Within a thermal average over PBEsol's bands (fitted to HSE06's, with spin-orbit coupling), molybdenum diselenide in R3m is found to have a conduction-band conductivity mass m*σ based on HSE06 band energies of 0.508 mₑ.

A (210) slab of TaNb₂B₂ in P4/mbm was studied in DFT-r2SCAN, where its surface formation energy equals 3.5 J/m².

Within DFT-PBEsol, CaTi₂N₃ in P-3m1 is found to have a formation energy from the elements of -1.7 eV/atom.

Within DFT-r2SCAN, β-yttrium disilicate in C2/m is found to have a max. principal κL (300 K, BTE, r2SCAN) of 10.79 W/mK.

Y₂NiGaSn₅ in Amm2 was studied in Eliashberg theory (on r2SCAN's linear response, with PBEsol's spin-orbit correction), where its r2SCAN λ⟨ω²⟩ with spin-orbit correction where applied equals 78 meV² and its ω_log (r2SCAN, with any SOC correction) equals 11.9 meV.

BaRh₆Si₄ in P-6m2 was studied in linear response in r2SCAN, where its EPC constant λ equals 0.24.

Within DD-RSH-CAM with spin-orbit coupling, aluminum selenate in R-3 is found to have a computed difference between the lowest direct and fundamental band gaps (E_dir − Eg) in DD-RSH-CAM of 0.00 eV.

silver indium sulfide in P-4m2 was studied in DFT-HSE06, where its computed smallest valence-to-conduction band separation at the same k-point equals 1.33 eV, its D_calc equals 4.81 g/cm³ and its ΔE vs. competing phases equals 11 meV atom⁻¹. Experimentally, AgInS2 (chalcopyrite, I-42d) has a band gap of 1.9 eV (direct, at unspecified low temperature, electroreflectance) and a density of 5 g/cm³ (X-ray).

Within Boltzmann equation in r2SCAN+U, ZnNi2O4 in I41/a is found to have an off-diagonal share of the phonon thermal conductivity at 300 K in an r2SCAN+U BTE calculation of 1.68 % and a mean relative phonon linewidth at 300 K (BTE, r2SCAN+U) of 1.05 %.

cubic aluminum antimonide was studied in a calculation of effective masses (r2SCAN on HSE06's structure, without spin-orbit coupling), where its electron density-of-states effective mass equals 1.37 mₑ, its m*_DOS,h equals 1.39 mₑ, its direction-averaged hole mass equals 0.39 mₑ, its smallest splitting between the lowest and next conduction bands near the conduction band minimum equals 0.21 eV, its smallest principal value of the conduction-band effective mass tensor equals 0.35 mₑ and its heaviest principal electron mass equals 0.35 mₑ. In the lab, it shows a hole mass of 0.4 m_e (mean value) and an electron mass of 0.3 m_e (approximate).

A (11-20) slab of Mg₂Pd₃In in R-3m was studied in DFT-r2SCAN, where its surface formation energy equals 0.9 J/m².

YInSe₂ in R-3m was studied in Boltzmann equation in r2SCAN+rVV10, where its average relative linewidth ⟨Γ/ω⟩ at 300 K from the r2SCAN phonon Boltzmann equation equals 9.46 %.

In₂CS in I-42d was studied in DFT-r2SCAN, where its average volume per atom equals 21 Å³/atom.

Within r2SCAN, with independent particles, iron monosilicide in Pm-3m is found to have a k_film(193 nm) of 1.89, an index of refraction of the film at 193 nm of 3.32 and a thickness giving an optical density (OD) of 3 at a wavelength of 193 nm of 52 nm.

NbCrGe in P-62m was studied in DFT-PBEsol, where its D_calc equals 8.40 g/cm³, its ΔE vs. competing phases equals 50 meV atom⁻¹ and its N(EF) equals 0.56 per eV per atom.

Within an independent-particle absorption spectrum (r2SCAN, shifted to HSE06's gap), zirconium(IV) nitride in Pnma is found to have a computed absorption onset offset E_onset − Eg of 0.19 eV, a birefringence at 589 nm of 0.263 and a RI at 589 nm of 3.31. When Zr3N4 (phase not stated) is measured, the refractive index is 3.2.